Computed values

compound	case	method	remark	binding energy (positive if bound) relative to interstitial F 6.1 Å into the amorphous InGaZn4O7, Fermi level at the VBM of amorphous InGaZn4O7 [eV]	energy to release F to an interstitial site 6.1 Å into amorphous InGaZn4O7, Fermi level at mid-gap of amorphous InGaZn4O7 [eV]	fluorine binding energy with respect to interstitial F 6.1 Å into amorphous InGaZn4O7 (positive = bound), Fermi level at the conduction-band minimum of amorphous InGaZn4O7 [eV]
an O vacancy with added F near the interface of amorphous HfO2 on amorphous InGaZn4O7	0.6 Å into the amorphous InGaZn4O7 from interface 1	r²SCAN	one site in one model; a nearby site is lower; a lower state of another sort isn't counted; includes a wider rearrangement of the stack; a lower structure may be missing; not checked against measurements	1.84	1.84	1.84